Simulation summary

Cs2Mg3Br8 (space group C2/m) / r2SCAN+rVV10 / Mg–Br nearest-neighbor distance: 2.64 Å / Cs–Br nearest-neighbor distance: 3.49 Å
Bi2Cu2ScO4Se2 (space group I4/mmm) / r2SCAN+rVV10 / Bi–O nearest-neighbor distance: 2.21 Å / Sc–O nearest-neighbor distance: 2.27 Å / Cu–Se nearest-neighbor distance: 2.43 Å
La2GeS (space group I4_1/amd) / r2SCAN+rVV10 / La–Ge nearest-neighbor distance: 3.03 Å / La–S nearest-neighbor distance: 3.03 Å
Sc2HfTiAs4 (space group P2/m) / DFT-r2SCAN / Ti–As nearest-neighbor distance: 2.65 Å / Hf–As nearest-neighbor distance: 2.69 Å / Sc–As nearest-neighbor distance: 2.70 Å
Ti5Ni4P4 (space group I4/m) / DFT-r2SCAN / Ni–P nearest-neighbor distance: 2.23 Å / Ti–P nearest-neighbor distance: 2.52 Å
Ni2PdPt3 (space group P4/mmm) / DFT-r2SCAN / Ni–Pt nearest-neighbor distance: 2.59 Å / Pd–Pd nearest-neighbor distance: 2.73 Å
Rb6Si10O23 (space group Amm2) / DFT-r2SCAN / Si–O nearest-neighbor distance: 1.57 Å / Rb–O nearest-neighbor distance: 2.99 Å
Sc2HfAl9 (space group P4/mmm) / DFT-r2SCAN / Sc–Al nearest-neighbor distance: 2.87 Å / Al–Al nearest-neighbor distance: 2.88 Å / Hf–Al nearest-neighbor distance: 2.88 Å
Hf3Zr3NiSb2 (space group P-62m) / DFT-r2SCAN / Hf–Ni nearest-neighbor distance: 2.59 Å / Zr–Sb nearest-neighbor distance: 2.98 Å
Sc4NiRh2 (space group R-3m) / DFT-r2SCAN / Sc–Rh nearest-neighbor distance: 2.71 Å / Sc–Ni nearest-neighbor distance: 2.76 Å
β-zinc(II) chloride (space group P2_1/c) / r2SCAN+rVV10 / Zn–Cl nearest-neighbor distance: 2.27 Å
K3Y3NpSe8 (space group R-3m) / r2SCAN+rVV10 / Np–Se nearest-neighbor distance: 2.84 Å / Y–Se nearest-neighbor distance: 2.87 Å / K–Se nearest-neighbor distance: 3.28 Å
Ru2HfGa (space group P4/mmm) / DFT-r2SCAN / Ru–Ga nearest-neighbor distance: 2.70 Å / Ru–Hf nearest-neighbor distance: 2.70 Å
In5GaSn2 (space group Pbam) / DFT-r2SCAN / Ga–Sn nearest-neighbor distance: 3.04 Å / In–Ga nearest-neighbor distance: 3.05 Å / In–In nearest-neighbor distance: 3.29 Å / In–Sn nearest-neighbor distance: 3.32 Å
RbKPbBr4 (space group I4mm) / r2SCAN+rVV10 / Pb–Br nearest-neighbor distance: 2.91 Å / K–Br nearest-neighbor distance: 3.17 Å / Rb–Br nearest-neighbor distance: 3.27 Å
V2WMo3 (space group Cmmm) / DFT-r2SCAN / V–Mo nearest-neighbor distance: 2.66 Å / W–Mo nearest-neighbor distance: 2.68 Å